Calculated properties

hydrogen atom bound to the bare ruthenium(0001) surface, adsorbate surface density 0.99 × 10¹⁸ m⁻² | rev-vdW-DF2 (remark: the same calculation in r2SCAN+rVV10 missed its lab check) | adsorption energy (negative if bound) -3.05 eV | adsorption energy (against half a free H2 molecule) -0.62 eV
SiH4 on the bare (001) surface of TiSi2 in the C54 structure, 0.64 intact molecules per nm² | rev-vdW-DF2 (remark: not checked against measurements; the thin slab distorts; the surface is metastable, as it has a lower form) | adsorption energy (negative if bound) -0.95 eV
PCl3 adsorbate on a bare silicon (100) substrate, p(2×2) buckled-dimer surface, 0.85 intact molecules per nm² | HSE06-D3//r²SCAN+rVV10 (remark: the same calculation in r2SCAN+rVV10 missed its lab check; at best metastable, as a reacted form is lower in r2SCAN+rVV10) | adsorption energy (negative if bound) -1.28 eV
C2H4 adsorbed on Al-terminated θ-CuAl2(001) precovered with 4.1 C2H5 per nm², 1.46 nm² cell | RPBE//rev-vdW-DF2 (remark: the same calculation in rev-vdW-DF2 missed its lab check on clean surfaces; the surface itself rearranges) | adsorption energy (negative if bound) -0.20 eV | change in adsorption energy from the clean surface (positive if weaker) 0.49 eV
Ru(EtCp)2 adsorbed on amorphous SiO2 with 2.1 OSiMe3 and 2.1 OH per nm², 0.69 intact molecules per nm² | rev-vdW-DF2//r²SCAN+rVV10 (remark: not checked against measurements; one small patch, and a learned potential made the glass) | adsorption energy (negative if bound) -0.75 eV
atomic H adsorbed on amorphous Si3N4 with 4.3 F and 4.3 NH per nm², adsorbate surface density 0.86 × 10¹⁸ m⁻² | ωB97M-V//r²SCAN+rVV10 (remark: not checked against measurements; one small patch, and a learned potential made the glass; the surface is metastable, as it has a lower form) | adsorption energy (negative if bound) -0.46 eV | adsorption energy (against half a free H2 molecule) 1.90 eV
RuO4 on clean amorphous InGaZnO4, 0.86 intact molecules per nm² | r²SCAN+rVV10 (remark: not checked against measurements; one small patch, and a learned potential made the glass) | adsorption energy (negative if bound) -1.30 eV
SiH2Cl2 adsorbed on bare NiSi(010), in the setting Pnma, whose b is the shortest axis, coverage 0.89 per nm², intact | rev-vdW-DF2 (remark: not checked against measurements; may include a relaxation of the slab itself; the thin slab distorts; the surface is metastable, as it has a lower form; at best metastable, as a reacted form is lower in r2SCAN+rVV10) | adsorption energy (negative if bound) -1.35 eV
MoBr4 adsorbed on Si-terminated t-MoSi2(112) | optB88-vdW//rev-vdW-DF2 (remark: the same calculation in rev-vdW-DF2 missed its lab check) | adsorption energy (negative if bound) -2.96 eV | formation energy (against Mo(s), HBr(g) and H2(g)) -4.13 eV
RuCpEt(CO)2 adsorbed on 4H-SiC(0001), with one OH on each top Si atom, coverage 1.02 per nm², intact | ωB97M-V//r²SCAN+rVV10 (remark: not checked against measurements; an idealized termination) | adsorption energy (negative if bound) -0.70 eV
acetic acid adsorbed on bare monoclinic HfO2(001), 0.95 intact molecules per nm² | RPBE-D3//r²SCAN+rVV10 (remark: the surface is metastable, as it has a lower form; at best metastable, as a reacted form is lower in r2SCAN+rVV10; a bond of the surface opens) | adsorption energy (negative if bound) -1.90 eV
O3 adsorbed on Si0.5Ge0.5(100)-(2×1), with one H on each dimer atom, coverage 0.82 per nm², intact | rev-vdW-DF2//r²SCAN+rVV10 (remark: not checked against measurements; one random arrangement of the alloy; at best metastable, as a reacted form is lower in r2SCAN+rVV10; a bond of the surface opens) | adsorption energy (negative if bound) -2.77 eV
AlMe2Cl adsorbed on hydroxylated hexagonal La2O3(0001), with 10.0 OH per nm², 0.83 intact molecules per nm² | RPA+rSE@PBEsol//r²SCAN+rVV10 (remark: not checked against measurements; one of several forms of this termination; counts from the monomer, though the vapour can be largely dimers; the surface is metastable, as it has a lower form) | adsorption energy (negative if bound) -2.65 eV
RhCl3* on Rh(111) | optB88-vdW//rev-vdW-DF2 (remark: the same calculation in rev-vdW-DF2 missed its lab check; some starts fell apart, so it may be short-lived) | adsorption energy (negative if bound) -4.88 eV | formation energy (against Rh(s), HCl(g) and H2(g)) -2.44 eV
cyclo-C(CHCH2)CHCHCHCHCH adsorbed on Mo(110) | r²SCAN+rVV10//rev-vdW-DF2 (remark: the same calculation in rev-vdW-DF2 missed its lab check) | adsorption energy (negative if bound) -4.48 eV | formation energy (against CH4(g) and H2(g)) 5.65 eV
Co(acac)3 adsorbed on hydroxylated α-Al2O3(0001), with 15.3 bridging OH per nm², coverage 0.73 per nm², intact | rev-vdW-DF2//r²SCAN+rVV10 (remark: not checked against measurements) | adsorption energy (negative if bound) -0.79 eV